Computed values

* Ti in P6₃/mmc: PBEsol on rescaled r²SCAN geometries (remark: not checked against measurements) area-normalised bulk conductance in the ballistic limit ([21̄1̄0] direction, 300 K) 0.653 ×10¹⁵ S/m²
* OH-terminated α-cristobalite SiO₂(101) with 4.9 single Si-OH groups per nm², band of the Hf-O stretch of O bonded to C and Hf (the lower in wavenumber of 2 such; one mode per cell) at the reacting site after the step O-H* + Hf(OEt)4 → O-Hf(OEt)3* + EtOH, simulation cell of 1.6 nm²: DFT (PBEsol) (remark: the product may have lower forms) average length of the bonds undergoing the stretching vibration 1.956 Å
* Fe at the coincidence interface of Mo(110) with β-Si3N4(0001), one solute atom per 1.05 nm², matched at 15:2 surface cells, rotated by 19.5°, Si3N4 strained by 3.6% and 1.5%: r2SCAN meta-GGA (remark: not checked against measurements; an idealized interface, with no sites tried inside the Si3N4) segregation energy at the preferred site with respect to the substitutional position in bulk Mo (negative = exothermic) -0.83 eV
* rhombohedral BaTiO₃ in R3m, point defect Agᵢ: r2SCAN meta-GGA (remark: the spin is unsure; a lower state may be missing) number of unpaired electrons in the +3 charge state 0.0, number of unpaired electrons in the +2 charge state 1, number of unpaired electrons in the +1 charge state 0.0, μ_Ag in the PAW sphere at defect charge state q = +2 0.35 Bohr magnetons
* the reaction Rh(MeCp)(chd)* + O* → Rh(cyclo[C(CH2)CHCHCHCH])(chd)* + OH* on Rh(100), chd: 1,3-cyclohexadiene: harmonic transition-state theory on RPBE//rev-vdW-DF2 (remark: an adsorbed state has a lower form, perhaps behind a barrier) common logarithm of the rate constant of the forward reaction in s⁻¹ per site, at 200 °C and unit coverages 4.7, common logarithm of the rate constant of the forward reaction in s⁻¹ per site, at 300 °C and unit coverages 5.9, common logarithm of the rate constant of the forward reaction in s⁻¹ per site, at 400 °C and unit coverages 6.8
* SiH₂Cl₂* → SiHCl₂* + H* on Ru/Si-terminated RuSi(110) (CsCl-type) with 14.4 Si per nm² already adsorbed, A = 0.97 nm²: harmonic transition-state theory on RPBE//rev-vdW-DF2 (remark: the reactant is unbound in this method, so this means little) lg(k_fwd/s⁻¹) at 200 °C 4.0, lg(k_fwd/s⁻¹) at 300 °C 5.4, lg(k_fwd/s⁻¹) at 400 °C 6.4
* Bi/Sc co-doped SrTiO₃ perovskite (4 Bi replacing Sr and 4 Sc replacing Ti per 8 f.u.), single special quasirandom structure, fully relaxed (zero stress), SG Cc: DFT (PBEsol) (remark: not checked against measurements) lowest Γ-point optical phonon frequency (40-atom cell, no LO-TO splitting) 50 cm⁻¹, highest Γ-point optical phonon frequency (40-atom cell, without LO-TO splitting) 780 cm⁻¹
* monoclinic ZrO2 in P21/c, Al on Zr's site next to interstitial H, charge +1, spin 1/2, about C1 symmetry, nucleus: O with 1 Al at 1.98 Å and 3 Zr at 2.22 to 2.70 Å, 2.47 Å from the atom with the most spin: HSE06 hybrid DFT (remark: a lower, rearranged state exists; the sign means little, as η is near 1) quadrupolar coupling constant χ of oxygen-17 -2.14 MHz, asymmetry parameter η 0.94
* surface step SiH₃N(CH₃)₂* → N(CH₃)₂* + SiH₃* on CoSi(100), cobalt/silicon-terminated, precovered by 0.6 iPr-dad per nm², 1.56 nm² cell, iPr-dad: 1,4-diisopropyl-1,4-diazabutadiene: optB88-vdW//rev-vdW-DF2 (remark: the same calculation in rev-vdW-DF2 missed its lab check on clean surfaces' barriers; it may split as it lands; only an estimate, as no saddle converged) Ea from the adsorbed reactant 1.04 eV
* gaseous As(OEt)3, name: triethoxyarsine: G0W0@ωB97X-D3(BJ)//ωB97X-D3(BJ) ionization energy of occupied level 13, counted from the highest, degenerate levels grouped 16.2 eV, ionization energy of occupied level 14, counted from the highest, degenerate levels grouped 16.5 eV, ionization energy of occupied level 15, counted from the highest, degenerate levels grouped 19.0 eV
* β-Si₃N₄(0001) surface with 6.0 NH₂/nm² and 6.0 NH/nm², reaction N-InMe2* + N2H4 → N-InMe(NHNH2)* + CH4 (co-reactant's ligand exchange; following N-H* + InMe3 → N-InMe2* + CH4; the grafted In is bonded to one N and two NH2 of the surface), simulation cell of area 1.50 nm²: transition-state theory on HSE06-D3(BJ)//r²SCAN+rVV10 with a ωB97M-V cluster correction (remark: r2SCAN+rVV10 missed its lab check on barriers; other bonds change too) base-10 log of the elementary-step rate constant, in s⁻¹, from the adsorbed initial state at 100 °C -7.7, base-10 log of the elementary-step rate constant, in s⁻¹, from the adsorbed initial state at 200 °C -3.6, base-10 log of the elementary-step rate constant, in s⁻¹, from the adsorbed initial state at 300 °C -0.9, base-10 log of the elementary-step rate constant, in s⁻¹, from the adsorbed initial state at 400 °C 0.9
* amorphous phase of In-Ga-Zn-O with 1:2:1 cation stoichiometry, O atom (bonded to 3 Ga; 3.12 Å from the defect) at an O vacancy with one H 2.4 Å away (charge -1; as H on metal; the missing O was bonded to 3 Ga; the metals nearest to the vacant site are Ga at 1.4 Å, Zn at 2.0 Å, Ga at 2.3 Å, Zn at 3.0 Å and Ga at 3.2 Å): LAK on r²SCAN geometries (remark: such values missed their lab check; a learned potential made the glass; metals trap two of the electrons, and in HSE06 such forms are almost never as stable as charge +1) ¹⁷O C_Q 5.01 MHz
* H/Ge(111) (1 ML, one H on each top Ge), Mo atom (in ClMoO2; bonded to 2 O and Cl, and to Ge of the surface) of the adsorbed product of the step Ge-H* + MoO2Cl2 → Ge-MoO2Cl* + HCl, adsorbed at an areal density of 0.80/nm²: HSE06 ΔSCF on r²SCAN+rVV10 geometries (remark: not checked against measurements; the product may have lower forms; less sure, as electrons probably drifted into a level that the hole pulls down; less sure for a transition metal in a compound) binding-energy shift ΔEB of the Mo 3d5/2 level from that of Mo bound to 2 O and 2 Cl in gaseous MoO₂Cl₂ -4.33 eV
* reconstructed clean m-HfO₂(001) surface, subsequently with O exchanged for 2 Cl (2.8 per nm²), recoil ejection of HfCl from the surface, 12.06 eV recoil of HfCl as a whole along the outward surface normal, with 3 Hf-O and 1 Hf-Cl bonds to the surface and Hf 2.27 Å below the highest atom, 1.06 nm² cell, 0 K, single trajectory: r²SCAN molecular dynamics (remark: may be off, as the trajectory didn't conserve energy well) potential energy gain after 238 fs 8.50 eV
* amorphous phase of In-Ga-Zn-O with 2:1:1 cation stoichiometry, O atom (bonded to 3 In and 1 Ga; 2.53 Å from the defect) at interstitial H (charge -1; as H on metal; nearest metals Ga at 1.6 Å, In at 2.6 Å, Ga at 2.7 Å, Zn at 2.7 Å and Ga at 2.8 Å): r2SCAN meta-GGA (remark: not checked against measurements; a learned potential made the glass; usually not the lowest form at this charge; without the cell's charged background, about 0.2 eV higher per unit of positive charge; with the core hole its sign may differ) initial-state O 1s core-level shift (CLS) from the mean O binding energy in the defect-free film 0.10 eV, O 1s binding energy shift in the initial-state approximation, relative to the same atom without the defect -0.17 eV
* clean (110)-oriented molybdenum surface, one impact of a neutral 75 eV Ar atom, incidence ⊥ surface, top-layer Mo 0.87 Å off the incident axis, another Mo 0.84 Å off it at depth 2.1 Å, slab T = 0 K, depth from the top host atom (+ below, − above): r²SCAN molecular dynamics (remark: one trajectory, not a mean) projectile kinetic energy at 0.7 fs 75.02 eV, projectile kinetic energy at 4.1 fs 75.00 eV, projectile kinetic energy at 7.5 fs 74.80 eV, projectile kinetic energy at 10.9 fs 73.76 eV, projectile kinetic energy at 14.4 fs 66.50 eV, projectile kinetic energy at 18.4 fs 36.67 eV
* amorphous phase of In-Ga-Zn-O with 2:1:2 cation stoichiometry, O atom (bonded to 1 In and 2 Zn; 3.88 Å from the defect) at an O vacancy holding two H (charge 0; as two H on metals; the missing O was bonded to 2 In and 1 Zn; nearest metals Zn at 2.0 Å, In at 2.1 Å, Zn at 2.9 Å, In at 3.1 Å and Zn at 3.4 Å): LAK on r²SCAN geometries (remark: such values missed their lab check; a learned potential made the glass; includes a lasting rearrangement of the glass) ¹⁷O C_Q 4.34 MHz
* 4H-SiC in P6₃mc, Sc_Si-Fᵢ associate, 4H polytype, charge -1, spin 1/2, on the quasi-cubic site of Si, about C1 symmetry, nucleus: C with 3 Si at 1.81 to 1.92 Å and 1 Sc at 2.26 Å, with the most spin: r²SCAN on HSE06 geometries (remark: this charge is never the stable one) spin density integrated over the atom's Voronoi cell 0.578 electrons
* gaseous CF3CH=CHCF3, name: (E)-1,1,1,4,4,4-hexafluoro-2-butene: binary-encounter-Bethe (BEB) theory on G0W0 levels//ωB97X-D3(BJ) (remark: not checked against measurements) total electron impact ionisation cross-section at 15 eV 0.249 Å², total electron impact ionisation cross-section at 20 eV 1.79 Å², total electron impact ionisation cross-section at 30 eV 5.90 Å², total electron impact ionisation cross-section at 50 eV 10.6 Å², total electron impact ionisation cross-section at 70 eV 12.6 Å², total electron impact ionisation cross-section at 100 eV 13.5 Å²
* cubic diamond (C), point defect Pt_C, ground-state configuration in each charge state: HSE06 hybrid DFT (remark: the spin is unsure) lowest eigenvalue of the elastic dipole tensor in charge state 0 (positive for lattice expansion) 29.4 eV, median of the three elastic dipole tensor eigenvalues for the defect with charge 0 (positive when the crystal tends to expand) 30.1 eV, largest principal value of the elastic dipole tensor in charge state 0 (positive for lattice expansion) 65.3 eV
* sinoite (Si₂N₂O), point defect Mn_Si, M_tot = 2 μ_B at q = +1, M_tot = 3 μ_B at q = 0: r2SCAN meta-GGA (remark: from an extrapolated curve; such barriers missed their lab check, and real ones can be far lower) classical barrier for hole capture at charge state 0 (configuration-coordinate diagram) 0.00 eV
* unpassivated (110) face of rutile-structured TiO₂, ordered monolayer of the carboxylic acid C12H25NO2 (R-COOH → RCOO* + H*, R = 11-aminoundecyl, H* on a surface anion): rev-vdW-DF2 (remark: not checked against measurements; sensitive to the slab's thickness; a small difference, which magnifies errors; at one density or more, protons moved, so the layer isn't quite the equation's product) differential reaction energy per molecule from 2.61 to 3.49 molecules/nm² (negative = favorable) -2.5 eV
* zinc blende SiGe, point defect S_Si, an ordered alloy, charge +1, spin 1/2, about Td symmetry, nucleus: Si with 4 Ge at 2.40 to 2.41 Å, 5.97 Å from the atom with the most spin, mean of 12 alike: PBEsol on HSE06 geometries (remark: the isotropic part lacks core polarization) isotropic hyperfine interaction with the ²⁹Si nucleus -13.7 MHz, ²⁹Si anisotropic HFCC A_aniso (A∥ = A_iso + 2A_aniso) -0.62 MHz
* a-GaZnO (Ga:Zn = 1:1), O atom (neighbours Ga at 1.88 Å (which has 4 O), Ga at 1.94 Å (4 O), Zn at 2.11 Å (4 O), Zn at 2.12 Å (4 O)), defect-free, melt-quenched sample 4, broadened by 1 eV, energy scale aligned to the experimental peak of ZnO: r²SCAN with half a core hole (remark: such values missed their lab check; a learned potential made the glass) photon energy at which the O K-edge absorption cross section first reaches 0.25 Mb 532.88 eV, center of gravity of the O K-edge absorption from 528 to 548 eV 538.94 eV, energy of the sole O K-edge XANES peak 535.9 eV